DFT results

Calculations on t-ZrO$_2$:Ca (P42/nmc) with 3.12% Ca on the cation sublattice and 1.56% charge-compensating V_O on the O sublattice (ε$_{xx}$ = ε$_{yy}$ = -1% referred to the polar phase's (111) plane, this phase's own lowest-energy orientation, one SQS realization, Zr$_{31}$CaO$_{63}$) with HSE06 on r2SCAN+rVV10 geometries (remark: the same calculation in r2SCAN+rVV10 missed its lab check) yield a film energy relative to the polar orthorhombic phase (Pca2_1) film of 13.8 meV per formula unit. With RPBE on rescaled rev-vdW-DF2 geometries, we obtain for S in place of one Ni atom 0.7 Å below the Ni-terminated δ-Ni2Si(100) surface (axes b < a < c, S relaxes off the site) (remark: the same calculation in rev-vdW-DF2 missed its lab check on pure metals; the clean slab may be magnetic; run without spin, though it may be magnetic; metastable, as the impurity lies lower away from the site) a substitutional defect formation energy E$_f$ (μ_S from gas-phase H$_2$S minus H$_2$, μ_Ni from the ferromagnetic elemental solid) of 0.38 eV. With RPBE//rev-vdW-DF2, we obtain for the reaction SiH* → H* + Si* on Si-terminated ZrSi2(021) (axes c < a < b) an activation energy from the adsorbed reactant of 0.52 eV. With rev-vdW-DF2, we obtain for the reaction AlH(N(CH3)3)* → AlH* + N(CH3)3* on Ir(111) (remark: this method missed its lab check; a bond is so stretched that an adsorbate may be little more than its pieces; the barrier may be far too high, as the path may not begin at the reactant's lowest pose) an activation energy from the adsorbed reactant of 1.39 eV. Calculations on polar orthorhombic (Pca21) HfO2 with La on 12.5% of the cation sites and W on 6.25% of the cation sites (stress-free, one quasi-random Hf26La4W2O64 cell) with LDA (remark: not checked against measurements) yield an average high-frequency dielectric constant ε$_∞$ of 5.29. With optB88-vdW//r2SCAN+rVV10, we obtain for an inhibitor layer of HCOOH (bound by HCOOH + OH* → CHO2* + H2O) on methylated a-SiO$_2$ slab modeling SiOCH, bearing 2.8 Si-CH$_3$ groups and 1.4 OH groups per nm² (1.45 nm² surface unit cell) (remark: r2SCAN+rVV10 missed its lab check on layers' densities and losses; another form might fill its gaps; one patch of a glass that a learned potential made; the full layer is unfavourable at 200 °C and 100 Pa; the slab may have a lower form) a differential reaction energy per molecule between coverages of 0.7 and 1.4 nm⁻² of 0.49 eV. With r2SCAN molecular dynamics, we obtain for the recoil ejection of Cl from the surface of Si(100)-(2×1), with one H on each dimer atom, then modified (added HCl: 2.5 per nm²) (kick along the outward normal to the Cl atom, which has 1 Cl-Si bond to the surface and is outermost, 1.18 nm² cell at 0 K) (remark: not checked against measurements) an outward E$_{kin}$ of Cl$_2$(SiH) after escape (estimate for 4.792 eV recoil) of 0.05 eV, an outward E$_{kin}$ of Cl$_2$(SiH) after escape (estimate for 5.333 eV recoil) of 0.25 eV, an outward E$_{kin}$ of Cl$_2$(SiH) after escape (estimate for 5.936 eV recoil) of 0.39 eV, an outward E$_{kin}$ of Cl$_2$(SiH) after escape (estimate for 6.262 eV recoil) of 0.43 eV and an outward E$_{kin}$ of Cl$_2$(SiH) after escape (estimate for 6.606 eV recoil) of 0.18 eV. With r2SCAN + a Boltzmann size-effect model, we obtain for NiAs-type PtBi [P63/mmc] ((10-11) top surface, current along [-12-10], single crystal with fully diffuse surfaces) (remark: not checked against measurements; its bulk resistivity comes from a calculation that missed its lab check) a square-wire resistivity at 295 K and 5 nm linewidth of 29.7 μΩ·cm, a square-wire resistivity at 295 K and 10 nm linewidth of 19.7 μΩ·cm and a square-wire resistivity at 295 K and 20 nm linewidth of 14.8 μΩ·cm. With ωB97X-D3(BJ), we obtain for the transition state of the gas-phase reaction Si(CH3)2(N(CH3)2)2 + SiH(OSiH3)3 → SiH(CH3)2(N(CH3)2) + Si(OSiH3)3(N(CH3)2) (singlet path; second reactant: a molecular model of a hydride; surface modeled: silica) an imaginary frequency magnitude of 138 cm^-1 and a total Hirshfeld charge of the reactant 1 fragment of 0.12 e. Calculations on gas-phase VBr$_2$ fragmenting into VBr and atomic bromine with PBE0-D3(BJ)//ωB97X-D3(BJ) (remark: not checked against measurements) yield a bond dissociation energy at 0 K of 4.05 eV. With RPBE//rev-vdW-DF2, we obtain for CH$_3$C(O)CHC(CH$_2$)O(ads) → CH$_3$C(O)CHCCH$_2$(ads) + O(ads) on IrAl(110) with mixed Al/Ir termination (remark: not checked against measurements) an energy change of the surface reaction, each species adsorbed on its own of -0.17 eV. With harmonic transition-state theory on rev-vdW-DF2, we obtain for the formation of surface-bound ethylcyclopentadienyl and SiI$_2$ from adsorbed cyclo[C(CH$_2$CH$_3$)(SiI$_2$)CHCHCHCH] on the mixed Ni–Si termination of NiSi(111) (remark: this method missed its lab check on barriers; the surface itself rearranges; a bond is so stretched that an adsorbate may be little more than its pieces) a log10 of the backward rate constant in site⁻¹ s⁻¹ at 300 °C and unit coverages of 2.1. With r2SCAN, we obtain for Pd$_\text{Al}$ in alpha-aluminium oxide [R$\bar{3}$c] (charge state -3) (remark: such values missed their lab check, which had only other elements) a ΔE$_B$(Al 2p) w.r.t. perfect bulk (initial-state approx., 1 atom, 2.8 Å from defect center) of -0.71 eV, an initial-state E$_B$(defective) − E$_B$(pristine) for Al 2p, averaged over 3 atoms 2.9 Å from the defect center of -1.12 eV, an initial-state E$_B$(defective) − E$_B$(pristine) for Al 2p, averaged over 2 atoms 3.0 Å from the defect center of -1.34 eV and a ΔE$_B$(Al 2p) w.r.t. perfect bulk (initial-state approx., 1 atom, 3.3 Å from defect center) of -1.63 eV. With r2SCAN+rVV10, we obtain for Pca21 La:ZrO$_2$ (6.25% La on the cation sublattice, 1.56% compensating V_O on the O sublattice, dopants filling adjacent (001) cation planes in sequence) (variable-cell relaxation to zero stress, Zr$_{30}$La$_2$O$_{63}$ supercell) (remark: not checked against measurements) a Hill-averaged bulk modulus of 188 GPa and a Hill shear modulus, G$_H$ of 97 GPa. With PBE0-D3(BJ)/SMD//B3LYP-D4, we obtain for Si-N bond breaking in silicon nitride (modeled by the cluster Si(NH$_2$)$_2$(OH)-NHSiH$_3$) by an aqueous etchant of HF plus H$_3$PO$_4$ (3 extra explicit H2O, [preassociated etchant] = 1 M, associative alternative to the lowest-energy path found) (remark: this method missed its lab check; ωB97M-V's Si-N barriers are far below those from measured etch rates) an overall free-energy barrier ΔG‡ (25 °C, largest climb from the reactants or any earlier minimum) of 67.2 kJ/mol. With HSE06 on r2SCAN+rVV10 geometries, we obtain for a (100) slab in vacuum with 4 cation layers cleaved from bulk rock-salt AlN (space group Fm-3m) (unpassivated) (remark: not checked against measurements; the k-mesh can miss a band edge) an electron affinity (EA) based on the bulk conduction band edge, averaged over the top and bottom surfaces of -0.86 eV. With B2GP-PLYP-D3(BJ)//ωB97X-D3(BJ), we obtain for gaseous SnBr3 (name: tin tribromide) (remark: not checked against measurements) a vertical ionisation energy (VIE) of 9.00 eV, an adiabatic ionization energy of 8.23 eV, an electron affinity at the fixed neutral geometry of 3.31 eV, an electron affinity E(optimized neutral) − E(optimized anion) of 4.04 eV and an E(neutral) − E(anion) at the anion's equilibrium geometry of 4.40 eV. Calculations on an O atom (bonded to 1 Ga and 2 Zn; to 1 In, 1 Ga and 1 Zn without the defect; 2.87 Å from the defect) at interstitial H (charge -1; as a hydroxyl; nearest metals Zn at 2.4 Å, Ga at 2.6 Å, In at 2.6 Å, In at 2.7 Å and Ga at 2.9 Å) in low-density non-crystalline InGaZnO$_4$ (mass density 5.24 g/cm³) with LAK on r2SCAN geometries (remark: such values missed their lab check; a learned potential made the glass; metals trap two of the electrons, and in HSE06 such forms are almost never as stable as charge +1; the sign means little, as η is near 1) yield an oxygen-17 quadrupolar coupling C_Q of -3.45 MHz. Calculations on gaseous SnMe2I (name: iododimethyltin) with r2SCAN-D4//ωB97X-D3(BJ) (remark: not checked against measurements; probably a little low, as the bonds to iodine come out too short) yield an electron affinity at the fixed neutral geometry of 1.56 eV and an E(neutral) − E(anion) at the anion's equilibrium geometry of 2.66 eV. Calculations on deposition of molybdenum on Mo(110) by thermal ALD cycles of MoO$_2$Cl$_2$/AlH$_3$(N(CH$_3$)$_3$) (doses: 10 Pa for 2 s then 100 Pa for 10 s, with 5 s purges) with a mean-field microkinetic model on RPBE//rev-vdW-DF2 (worse than guessing on published processes) (remark: this model missed its lab check; saturation is unsure, as dense layers rebuild the surface; the cycles deposit an excess of the co-reactant's metal, with solid Al2O3 favoured; the co-reactant alone keeps depositing its own metal) yield a net Mo GPC at 200 °C of 0.011 atoms/nm², a net Mo GPC at 300 °C of 0.00 atoms/nm² and a net Mo GPC at 400 °C of 0.00 atoms/nm². With HSE06 on r2SCAN geometries, we obtain for P-doped SnO$_2$ (P42/mnm, 4.17% of Sn sites substituted, 1.1×10²¹ cm⁻³) (periodic charge-neutral doping, pristine r2SCAN lattice constants, SOC not included) (remark: not checked against measurements) an E$_F$ relative to the CB edge (undoped host, rigid bands, equal number of added electrons) of 1.317 eV and a Fermi-level density of states N(E$_F$) for the same number of electrons in rigid host bands of 1.7e+21 per eV per cm³. With transition-state theory on r2SCAN+rVV10, we obtain for the reaction Si-O + H2O → Si-OH + H-O of one molecule with one Si-O bond in vitreous La$_2$Si$_2$O$_7$ (at one typical 1.59 Å bond of the attacked SiO4 unit, leaving O shared by 1 Si and 2 La, its other bonds at 95° and 119° to this one) (remark: not checked against measurements; a learned potential made the glass; other bonds change too; the search is unsure in glasses with a metal; the attacked bond doesn't fully break; no tunnelling or back reaction) a log₁₀ of the elementary-step rate constant in s⁻¹ once the molecule has reached the bond, at 400 °C of 6.8, a lg r at 400 °C (reaction frequency r per bond in s⁻¹, gas uptake equilibrated at 1 bar) of -3.4, a log₁₀ of the elementary-step rate constant in s⁻¹ once the molecule has reached the bond, at 900 °C of 9.5 and a lg r at 900 °C (reaction frequency r per bond in s⁻¹, gas uptake equilibrated at 1 bar) of 0.0. With r2SCAN+rVV10, we obtain for the reaction Si-O + HCl → Si-Cl + H-O of one molecule with one Si-O bond in CH$_2$-bridged OSG (SiCOH) with CH$_2$ at 25% of the bridging sites (modeled as Si$_{32}$C$_{16}$O$_{48}$H$_{32}$) (lowest identified by screening such bonds) (remark: this method missed its lab check on reaction energies; the glass is a bond-switching model) an energy of the product minus that of the free molecule plus the empty glass of 0.07 eV. With a collision-limit estimate on ωB97M(2)//PBE0-D3(BJ) with Lindemann falloff, we obtain for the gas-phase reaction Ru(EtCp)(dmpd) → Ru(dmpd) + EtCp (dmpd: 2,4-dimethylpentadienyl) (remark: not checked against measurements; far from the other functionals) a log k upper limit (base 10, k in s⁻¹) at 300 °C and 100 Pa N$_2$ of -29.5. Calculations on gaseous Ti(NEt2)2⁺ (doublet, rearranged, cation of: bis(diethylamido)titanium) with ωB97X-D3(BJ) yield a Hirshfeld charge on Ti of 0.57 e and an unpaired spin population on titanium from Hirshfeld analysis of 1.00. With PBE0-D3(BJ)/SMD//B3LYP-D4 with no outer waters, we obtain for the aqueous equilibrium [MoOF4(HF)] + HF ⇌ [MoF6(H2O)] (remark: not checked against measurements, and ωB97M-V/SMD's mean absolute error on binding constants is 8.1 log units) a log10 equilibrium constant (25 °C) of -17.2. With r2SCAN+rVV10 on rev-vdW-DF2 geometries, we obtain for an ordered monolayer of the thiol C2H6S (R-SH → RS* + H*, R = ethyl, H* on a surface anion) on ($\bar{1}$11) face of bare monoclinic ZrO$_2$ (remark: this kind of calculation missed its lab check; at one density or more, protons moved, so the layer isn't quite the equation's product) a packing density with the lower energy per molecule (2.25 vs. 4.51) of 2.25 molecules/nm². Calculations on 4-layer WSe$_2$ with AbA BcB CaC AbA stacking (stacking written from the bottom layer up, anion sites capitalized) with HSE06 on r2SCAN+rVV10 geometries (remark: not checked against measurements) yield a layer 1 character of the conduction-band minimum (bottom layer = 1) of 27 %, a layer 2 character of the conduction-band minimum (bottom layer = 1) of 41 %, a layer 3 character of the conduction-band minimum (bottom layer = 1) of 25 % and a layer 4 character of the conduction-band minimum (bottom layer = 1) of 7 %. Calculations on Hf(OiPr)4 adsorbed on hydroxylated anatase TiO2(001), with 4.7 terminal OH per nm² (undissociated, 0.39 molecules/nm²) with r2SCAN+rVV10 (remark: distant slab atoms move, so it may depend on the cell's size; the real surface's reconstruction is left out) yield a shortest Hf-O bond length between adsorbate and surface of 2.16 angstrom, a shortest O-Ti bond length between adsorbate and surface of 2.00 angstrom, a largest-magnitude change in Hf-O bond length on adsorption (signed) of 0.270 angstrom and a largest-magnitude change in C-O bond length on adsorption (signed) of 0.054 angstrom. With r2SCAN+rVV10, we obtain for the reaction MoOF4 → MoF4* + O* on clean W(110) (1.13 nm² surface unit cell) (remark: not checked against measurements; a structure isn't fully relaxed) a ΔE$_{rxn}$ (separated reactants → adsorbed products) of -5.11 eV. Calculations on gaseous GeMe2(CF3) (name: dimethyl(trifluoromethyl)germanium) with ωB97M-V//ωB97X-D3(BJ) (remark: not checked against measurements) yield a vertical ionisation energy (VIE) of 8.27 eV, an adiabatic ionization energy of 7.21 eV, an electron affinity at the fixed neutral geometry of 1.27 eV, an electron affinity E(optimized neutral) − E(optimized anion) of 2.08 eV and an E(neutral) − E(anion) at the anion's equilibrium geometry of 2.65 eV. Calculations on phosphorus at the coincidence-lattice interface of rhodium (111) with the titanium-terminated (111) face of TiN (1.00 nm² of interface per solute atom, surface cell ratio 16:13, relative rotation 13.9°, residual TiN strain -0.4% / -0.4%) with r2SCAN (remark: this method missed its lab check; an idealized interface, with no sites tried inside the TiN; the conductor would break within itself first) yield a Rice-Wang change in work of separation per solute atom, solute on the Rh fracture surface (negative if embrittling) of -1.26 eV and a W$_{sep}$(segregated) − W$_{sep}$(clean), solute on the Rh free surface of -0.20 J/m2.